Computed values

* amorphous phase of InGaZnO4 (270 K/ps quench), O atom (bonded to 3 In and 1 Zn; 2.98 Å from the defect) at interstitial H (charge +1; as a hydroxyl; nearest metals In at 2.7 Å, Zn at 2.8 Å, In at 2.8 Å, In at 3.1 Å and In at 3.1 Å): DFT (r2SCAN) (remark: such values missed their lab check; a learned potential made the glass; includes a lasting rearrangement of the glass; the sign means little, as η is near 1) ¹⁷O quadrupolar coupling constant C_Q -1.74 MHz, EFG asymmetry parameter η 0.94